Computed values

HSE06 gives an interstitial H atom near the interface of Al2SiO5 with GaN(0001) (2.4 Å into the GaN from interface 2, the N face, (000-1), of GaN against Al2SiO5, bonded to 1 Ga + 1 N at charge +1, bonded to 2 Ga at charge -1) (remark: one site in one model; one charge is only metastable; this method missed its lab check) a transition level above valence band of amorphous Al2SiO5 (+1/-1) of 4.19 eV and a transition level below conduction band of amorphous Al2SiO5 (+1/-1) of 1.52 eV.